TaMo2CN2 (P-6m2), (11-20) surface, 8.7 Å film by DFT (PBEsol) -> density of states within about 0.2 eV of the Fermi energy 0.390 states/eV per atom
HfTe2 (P63mc), Ta substituting for Hf, 1 in 8 by vdW-DF-cx (remark: doubtful: it includes the strain energy of another functional's geometry) -> ΔE_sub 1.80 eV